Simulation summary

crystal	symmetry	method	remark	top zone-centre optical mode [1/cm]
Ca5STe4	I-4m2	PBEsol	without LO-TO splitting	303